Calculated properties

compound	case	method	remark	−log K_a at 25 °C
reaction [Fe(C3H4N2)(H2O)5]²⁺ ⇌ [Fe(C3H4N2)(OH)(H2O)4]⁺ + H⁺ in aqueous solution	ligand, in any protonation state: imidazole	LC-ωPBE-D3(BJ)/SMD//B3LYP-D4 with no outer waters and a literature proton hydration energy	the same calculation in ωB97M-V/SMD missed its lab check; the method's mean absolute error on like measurements is 4.1 log units	11.4